HSE06 predicts that a Si dangling bond (backed by two N and one O) near the interface of SiO2 on Si3N4 (0.7 Å into the amorphous Si3N4 from interface 2, total charge +1, reaction: Si-H → bare Si + H on a nearby anion) (remark: one path at one site in one model; the reactants have a lower arrangement; not checked against measurements) has an energy of the initial state relative to the neutral passivated site alone and a hole at the valence edge of amorphous Si3N4 of 0.03 eV.